V3WAl in P-1 | r2SCAN meta-GGA | plasma frequency: 2.14 eV | rms Fermi velocity: 1.77 ×10⁵ m/s | resistivity times mean free path: 20.6 ×10⁻¹⁶ Ω m² | lowest plasma frequency: 1.87 eV | highest plasma frequency: 2.31 eV | resistivity times mean free path along best axis: 18.1 ×10⁻¹⁶ Ω m²
Sr2MgIn3Sn4 in P-4m2 | r2SCAN meta-GGA | permittivity at 633 nm (ε1): 9.1 | permittivity at 633 nm (ε2): 28
Sr3PaO6 in R-3 | r2SCAN meta-GGA | field gradient Vzz (Sr): -4.16 ×10²¹ V/m² | field gradient's asymmetry (Sr): 0.02 | quadrupole coupling size (Sr): 30.7 MHz | highest NQR line (Sr): 5.12 MHz
C14H12FeN2O6 in C2/c | r2SCAN+rVV10 | distance to the next valence band of its spin: 0.00 eV